Q: What does r2SCAN give for Ga2MgSc3 (#123)?
A: The mean Bader atomic volume of scandium is 13.8 Å3, the mean Bader atomic volume of magnesium is 13.9 Å3 and the mean Bader atomic volume of gallium is 28.4 Å3.

Task: estimate the r2SCAN+rVV10 result for silver bismuth telluride (AgBiTe2) (#62).
Answer: mean Bader atomic volume of silver 24.3 Å3, mean Bader atomic volume of bismuth 27.1 Å3 and mean Bader atomic volume of tellurium 38.7 Å3

Q: What does r2SCAN give for In3Au2Mg8 (#65)?
A: The Au 5d PDOS per atom integrated over occupied states is 9.8, the normalized first moment of the occupied Au 5d projected density of states about EF is -5.26 eV, the In 5s PDOS per atom integrated over occupied states is 1.5, the normalized first moment of the occupied In 5s projected density of states about EF is -5.51 eV, the In 5p PDOS per atom integrated over occupied states is 3.1 and the normalized first moment of the occupied In 5p projected density of states about EF is -2.56 eV.

Q: What does r2SCAN+U give for Mn2O3(OH) (Pmc21)?
A: The spacing between the uppermost valence band and the next one of like spin is 0.43 eV.

Q: What does r2SCAN give for ordered Zr0.5Ti0.5Ni (#166)?
A: The ΔEf is -0.37 eV/atom.

Q: What does r2SCAN give for CuNiSc2C (#123)?
A: The C 2p PDOS per atom integrated over occupied states is 3.6 and the normalized first moment of the occupied C 2p projected density of states about EF is -3.82 eV.

Task: estimate the r2SCAN result for Ga3In2Pd (#194).
Answer: reflectance at a wavelength of 450 nm 80 %, reflectance at a wavelength of 550 nm 83 %, reflectance at a wavelength of 633 nm 83 % and reflectance at a wavelength of 650 nm 83 %

Q: What does r2SCAN give for In3Zn2Ba3 (#63)?
A: The mean Bader atomic volume of barium is 31.9 Å3, the mean Bader atomic volume of zinc is 25.6 Å3 and the mean Bader atomic volume of indium is 38.0 Å3.

Q: What does r2SCAN give for VNdGe3 (#194)?
A: The modulus of rigidity (G) is 64.9 GPa, the elastic modulus (E) is 158 GPa, the Poisson's ratio is 0.22, the crystallographic density Dx is 7.14 g/cm^3, the bulk modulus B is 92.7 GPa and the universal anisotropy index (5G_V/GR + KV/KR − 6) is 0.06.

Q: What does r2SCAN give for InCu4Sc5 (#123)?
A: The perceptual lightness L* is 70, the a* is 1, the b* value is 5 and the C* value in CIELAB color space is 5.

Task: estimate the HSE06 result for Cr2CuBaO8 (#2).
Answer: theoretical E_gap 3.17 eV

Task: estimate the r2SCAN+rVV10 shifted to the HSE06 gap result for Ag2BaGeSe3S (#1).
Answer: theoretical absorption onset relative to the band gap 1.28 eV, photon energy at which the direct absorption coefficient reaches 10 μm⁻¹ 3.05 eV, direct absorption coefficient at 589 nm 0.49 per μm and ideal solar cell efficiency for a 0.5 μm thick absorber with direct absorption only 10.8 %

Task: estimate the r2SCAN result for RhFeAs4 (#10).
Answer: Fe 3d PDOS per atom integrated over occupied states 7.0, normalized first moment of the occupied Fe 3d projected density of states about EF -1.95 eV, Rh 4d PDOS per atom integrated over occupied states 8.2, normalized first moment of the occupied Rh 4d projected density of states about EF -3.21 eV, As 4s PDOS per atom integrated over occupied states 1.7 and normalized first moment of the occupied As 4s projected density of states about EF -11.26 eV

Task: estimate the r2SCAN+U result for PuSrO2Br (#11).
Answer: Pu 6d PDOS per atom integrated over occupied states 1.3, Pu 6d-band center vs. VBM (occupied states) -4.23 eV, Pu 5f PDOS per atom integrated over occupied states 5.2, Pu 5f-band center vs. VBM (occupied states) -0.75 eV, O 2p PDOS per atom integrated over occupied states 4.9 and O 2p-band center vs. VBM (occupied states) -3.54 eV

Task: estimate the r2SCAN+rVV10 result for C7H14O6 (#5).
Answer: C 2p PDOS per atom integrated over occupied states 2.6, C 2p-band center vs. VBM (occupied states) -5.27 eV, H 1s PDOS per atom integrated over occupied states 0.6, H 1s-band center vs. VBM (occupied states) -5.39 eV, O 2p PDOS per atom integrated over occupied states 4.7 and O 2p-band center vs. VBM (occupied states) -3.63 eV

Task: estimate the r2SCAN result for Mg9Si5 (R-3c).
Answer: ρλ along the worst axis 506 ×10⁻¹⁶ Ω m²